According to DFT-r2SCAN, bismuth tungsten oxide (space group Aea2, No. 41) has a per-atom electron population of the occupied O(2p) states of 4.9 and a normalized first moment of the occupied O 2p projected density of states about the VBM of -2.63 eV.
At the DFT-r2SCAN level, the Ti-Mn-Ir-Ga compound TiMnIrGa (space group I$\bar{4}$m2, No. 119) shows a Mn-site μ$_{spin}$ magnitude (incl. SOC) of 3.70 μ_B.
According to DFT-r2SCAN, SrLa3Co (space group Cmmm) has a cell volume per atom of 36.8 Å^3/atom.
At the DFT-r2SCAN level, the Pt-Zn-Al compound Pt$_3$ZnAl$_2$ (space group P4/mmm, No. 123) shows a DOS at the Fermi level (SOC included) of 0.36 per eV per atom and an E$_{coh}$ with spin-orbit coupling of 4.88 eV per atom.